Simulation summary

amorphous InGaZnO4 quenched at 270 K/ps, Zn atom (neighbours O at 1.83, 1.86 and 2.00 Å; nearest metal Ga at 3.02 Å; 4.0 Å from the defect) at an O vacancy (charge +1; the missing O was bonded to 1 Ga and 2 Zn; nearest metals Ga at 1.6 Å, Zn at 2.0 Å, Zn at 2.4 Å, Ga at 2.7 Å and Ga at 2.7 Å)
functional: HSE06 on r2SCAN geometries
remark: not checked against measurements; a learned potential made the glass; the isotropic part lacks core polarization; this form is never the stable one in HSE06
isotropic part of the ⁶⁷Zn hyperfine interaction: 20.4 MHz
smallest-magnitude principal value of the ⁶⁷Zn hyperfine tensor: 19.9 MHz
⁶⁷Zn hyperfine tensor eigenvalue of second-largest magnitude: 20.2 MHz
largest-magnitude ⁶⁷Zn A-tensor principal component: 21.1 MHz